* the gas-phase reaction W(NtBu)2(OtBu)2 → W(NtBu)2(OH)(OtBu) + Me2C=CH2: PBE0-D3(BJ)//ωB97M-V (remark: not checked against measurements) ΔH‡_298K for a single step 210.7 kJ mol⁻¹